First-principles data

Calculations on the (001) surface of Ti3C2N (space group Immm) (slab: large) with BEEF-vdW, on RPBE's structures yield a H adsorption energy (BEEF-vdW) of -0.08 eV. With r2SCAN, we obtain for ScAl3SiC4 (space group P3m1) a total magnetic moment per atom of 0.00 μB per atom.